r2SCAN gives Cd3Zn5Te8 (R3m) an E_form of -0.55 eV per atom. PET-OMat-S (machine-learned potential) gives Ir7Mn2 (P-31m) (remark: not the ground state) an E_form of -0.10 eV per atom. MACE-MPA-0 (machine-learned potential) predicts that Ta2Nb3Au (Cmmm) has an E_form of -0.03 eV per atom. PBEsol gives BaRu2SiP (I4mm, no. 107) an E_form of -0.81 eV per atom. MS-PBEl predicts that Ir2Pt7 (P-31m) (remark: doubtful: it includes the strain energy of another functional's geometry) has an E_form of 0.05 eV per atom. r2SCAN gives VW4Ge3 (I4/mcm, no. 140) an E_form of 0.06 eV per atom. r2SCAN gives Zn2SbV3O8 (R-3m) (remark: not the ground state) an E_form of -2.02 eV per atom. r2SCAN predicts that LiBaTeF (P4/nmm, no. 129) has an E_form of -2.61 eV per atom. r²SCAN-L predicts that BGa2Sb3As6 (P3m1, no. 156) (remark: doubtful: it includes the strain energy of another functional's geometry) has an E_form of 0.07 eV per atom. BLYP gives V5Ru4Ir (P4/mmm, no. 123) (remark: doubtful: it includes the strain energy of another functional's geometry) an E_form of -0.24 eV per atom. PBEsol+D3(BJ) predicts that MgCdHgS3 (C222_1, no. 20) has an E_form of -0.85 eV per atom. RPA@r²SCAN predicts that CdIrNiGa (F-43m, no. 216) (remark: doubtful: it includes the strain energy of another functional's geometry) has an E_form of -0.13 eV per atom. r²SCAN+D3(BJ) predicts that C16H4Cl4Bi4 (P-1) has an E_form of 0.33 eV per atom. HSE06+D3(BJ) predicts that In6Te2Se3S (P3m1, no. 156) has an E_form of -0.52 eV per atom. MACE-MPA-0 (machine-learned potential) gives NbGeSi2O8 (Pm, no. 6) an E_form of -2.43 eV per atom. rSCAN gives Ba2AgAu4Sb3 (P-4m2, no. 115) (remark: doubtful: it includes the strain energy of another functional's geometry) an E_form of -0.63 eV per atom. PET-MAD-S 1.6 (machine-learned potential) predicts that MgHg3S4 (R3m, no. 160) has an E_form of -0.58 eV per atom. rev-vdW-DF2 gives TaNbReS6 (Cm, no. 8) an E_form of -0.99 eV per atom. PET-MAD-S 1.6 (machine-learned potential) predicts that LaMgPS (R-3m, no. 166) has an E_form of -1.66 eV per atom. r²SCAN+D3(BJ)-ATM gives Cs2KHTe2O8 (C2/m, no. 12) an E_form of -1.39 eV per atom. WC gives LiAlSe2 (I-42d, no. 122) (remark: doubtful: it includes the strain energy of another functional's geometry) an E_form of -1.07 eV per atom. LAK predicts that HfZrS6 (Pm, no. 6) (remark: doubtful: it includes the strain energy of another functional's geometry) has an E_form of -1.42 eV per atom. MACE-MPA-0 (machine-learned potential) gives PbTe3 (P4/nmm, no. 129) an E_form of -0.17 eV per atom. r2SCAN gives BaRu2SnO6 (P4/mmm, no. 123) an E_form of -1.52 eV per atom. optPBE-vdW gives TaW3Se8 (Pmm2) an E_form of -0.59 eV per atom. PBEsol predicts that BaMo2O4 (I4_1/amd, no. 141) has an E_form of -1.79 eV per atom. vdW-DF2 gives Ni12In3Sn (P4/mmm, no. 123) (remark: doubtful: it includes the strain energy of another functional's geometry) an E_form of 0.10 eV per atom. LDA predicts that CaNiSn (P4/nmm, no. 129) has an E_form of -0.54 eV per atom. SevenNet-0 (machine-learned potential) gives PdNiCuIn (Pmmm) an E_form of -0.20 eV per atom. r2SCAN gives Hf2Cu2SnSiAs2 (P-4m2) an E_form of -0.46 eV per atom. r²SCAN-L gives MnFe2PtNi2 (C2/m, no. 12) (remark: doubtful: it includes the strain energy of another functional's geometry) an E_form of -0.12 eV per atom. HSE06 predicts that Zr6FeCu5 (Immm, no. 71) (remark: doubtful: it includes the strain energy of another functional's geometry) has an E_form of 0.00 eV per atom.